## NiAl in Pm-3m, #221, randomly placed Mg atoms on Al sites, Al-site fraction 12%, overall site fraction 6.1/100
GGA-PBEsol results
minimum Mg–Mg nearest-neighbor distance: 2.83 Å
shortest Mg–Al distance: 2.83 Å
shortest Mg–Ni distance: 2.47 Å
minimum Al–Al nearest-neighbor distance: 2.82 Å
shortest Al–Ni distance: 2.39 Å
minimum Ni–Ni nearest-neighbor distance: 2.68 Å